{"compound": "α-W(110) contact on orthorhombic AlGaN2(110) [wurtzite (10-10)], fit 3", "method": "r²SCAN+rVV10 with HSE06 band edges", "remark": "this method failed a lab check: a barrier's change between two metals on one substrate", "n-type barrier height [eV]": 1.70, "p-type barrier height [eV]": 2.69}